Calculated properties

formula & space group & case & method & remark & result & experimental value \\
\hline
D022 TiAl3 & No. 139 & pressurized to 6 GPa & GGA-PBEsol & - & relative change in volume ΔV/V0 -4.763 % & - \\
IrCuAl6 & No. 187 & - & PET-MAD-S 1.6 (machine-learned potential) & - & lowest ω_opt(Γ) (< 0 if imaginary) -63.49 1/cm & - \\
GaAl3PAs3 & No. 6 & - & GW (G0W0 from PBE) & - & computed band gap 1.9 eV & - \\
Ni2MgGe & No. 225 & - & GGA-PBE & doubtful; without LO-TO splitting & highest optical phonon frequency at Γ 332 1/cm & - \\
GeSiN2O & No. 8 & - & GGA-PBE & - & minimum first-shell distance around Si 1.655 angstrom; longest center-to-vertex distance in the Si coordination polyhedron 1.757 angstrom & - \\
CrMoN2 & No. 164 & P-3m1-ordered, unlike-pair fraction 25% & MACE-MPA-0 (machine-learned potential) & doubtful: the cells may differ in a second way, such as a distortion that only some of them made, so their differences needn't come from the stated change & total energy with respect to the Cm-ordered phase -36.30 meV/atom & - \\
In2GaAlO6 & No. 8 & - & SevenNet-l3i5+D3(BJ) (machine-learned potential) & - & lowest ω_opt(Γ) (< 0 if imaginary) 43.63 1/cm & - \\
Pb2HfZrO6 & No. 225 & - & GGA-PBE & - & lowest ω_opt(Γ) (< 0 if imaginary) -166.9 1/cm & - \\
ordered Mo0.5W0.5S2 & No. 187 & (0001) plane strained biaxially by +2% & optB88-vdW & without LO-TO splitting & highest optical phonon frequency at Γ 441 1/cm & - \\
Ni3SeO6 & No. 14 & - & PBE+U & - & formation energy from the elements -1.1 eV/atom & - \\
NbWSi4 & No. 12 & - & PET-OMAD-S (machine-learned potential) & - & bulk elastic modulus 185 GPa & - \\
hcp Cu & No. 194 & (11-20) plane strained biaxially by +2% & GGA-PBEsol & - & average DOS within approximately ±0.2 eV of the Fermi level 0.326 states/eV per atom; ⟨vF⟩ 9.655 10⁵ m/s; E_strained − E_unstrained 5.154 meV/atom & - \\
Pt2Ni2GeSi3 & No. 99 & (001) plane strained biaxially by +2% & GGA-PBE & - & average DOS within approximately ±0.2 eV of the Fermi level 0.285 states/eV per atom; E_strained − E_unstrained 8.031 meV/atom; average of the two in-plane principal stresses (tension taken as positive) 4.438 GPa & - \\
ordered Ta0.5Nb0.5Si & No. 166 & - & r2SCAN meta-GGA & - & volume 17 Å³/atom & - \\
ferroelectric orthorhombic HfO2 & - & - & GGA-PBE & - & formation energy from the elements -3.5 eV/atom & HfO2 (phase not stated): formation enthalpy = -1120 kJ/mol (298 K) \\
HfW2MoN4 & P-3m1 & +3% biaxial strain in the (10-10) plane, other dimensions held & r2SCAN meta-GGA & - & mean nearest-neighbour distance 2.234 angstrom; minimum first-shell distance around Hf 2.316 angstrom; longest center-to-vertex distance in the Hf coordination polyhedron 2.326 angstrom & - \\